First-principles data

Task: estimate the DFT-PBEsol result for CoHfGe2 (P4/nmm) (ε_biax = +1.5% in the (110) plane).
Answer: density of states within about 0.2 eV of the Fermi energy 0.532 states/eV per atom, ΔE vs. the undeformed cell 6.491 meV/atom and average of the two in-plane principal stresses (tension taken as positive) 4.364 GPa